Computed values

When CaSiP2O8 [C2/c, no. 15] is calculated with RS-DDH, the theoretical band gap is 9.43 eV. We ran HSE on MgMn3SeSTe2 [Cm, no. 8] (constrained to the MgCd3SeSTe2 lattice) and found that its theoretical band gap is 1.69 eV.